* CuSiO3 in Pmma, uniaxial strain ε = -1.5% along [010]: HSE06+D3(BJ) (remark: not the ground state) lowest ω_opt(Γ) (< 0 if imaginary) 49.84 cm⁻¹
* Cs2PbSb2 in Ibam: r2SCAN lowest ω_opt(Γ) (< 0 if imaginary) 31.88 cm⁻¹
* Be2Cd3SSe4 in Imm2: PET-MAD-S 1.6 (machine-learned potential) lowest ω_opt(Γ) (< 0 if imaginary) 42.20 cm⁻¹
* Cd2InPN4 in Pmn2_1, lattice fixed to that of Mg2InPN4: PBEsol lowest ω_opt(Γ) (< 0 if imaginary) 61.77 cm⁻¹
* HfSn3Zr4N2 in Fmmm: MACE-MPA-0 (machine-learned potential) lowest ω_opt(Γ) (< 0 if imaginary) -79.76 cm⁻¹
* YAu2As2 in P-3m1: PET-OMat-S (machine-learned potential) lowest ω_opt(Γ) (< 0 if imaginary) 46.31 cm⁻¹
* GeSiC2 in P-6m2: rev-vdW-DF2 lowest ω_opt(Γ) (< 0 if imaginary) 46.39 cm⁻¹, average κL at 300 K 48.10 W/mK, κL perpendicular to c at 300 K 71.14 W/mK, average lattice thermal conductivity of the isotopically pure crystal at 300 K 50.57 W/mK
* LaNiO3 in Imma: r2SCAN lowest ω_opt(Γ) (< 0 if imaginary) 59.11 cm⁻¹
* SnGe4SSe4 in R3m, uniaxial strain ε = -3% along [0001]: r2SCAN lowest ω_opt(Γ) (< 0 if imaginary) 37.88 cm⁻¹
* BaIrAsO6 in P312: HSE06 lowest ω_opt(Γ) (< 0 if imaginary) 85.63 cm⁻¹
* Sc2ZrN in Immm: HSE06 lowest ω_opt(Γ) (< 0 if imaginary) 155.3 cm⁻¹
* Zr2Ni2Sn in Cmmm: MACE-MPA-0 (machine-learned potential) lowest ω_opt(Γ) (< 0 if imaginary) 65.44 cm⁻¹
* baddeleyite TiO2, [100]–[010] shear strain: +3%: PBEsol lowest ω_opt(Γ) (< 0 if imaginary) 134.1 cm⁻¹, relative permittivity εr (electronic contribution, averaged over directions) 7.633, zero-frequency electronic refractive index (directional average) 2.763; vs measured: unstrained TiO2 (anatase, I41/amd): refractive index = 2.534 (single crystal, at 589 nm, mean of principal indices); unstrained TiO2 (rutile, P42/mnm): electronic permittivity = 7.37 (weighted mean over directions)
* ZnHg5S2Te4 in P3m1: MACE-MPA-0 (machine-learned potential) lowest ω_opt(Γ) (< 0 if imaginary) 16.87 cm⁻¹
* Ta2As in P-62m: PET-MAD-S 1.6 (machine-learned potential) lowest ω_opt(Γ) (< 0 if imaginary) -68.18 cm⁻¹
* Rh2Pt in Immm: HSE06 lowest ω_opt(Γ) (< 0 if imaginary) 128.9 cm⁻¹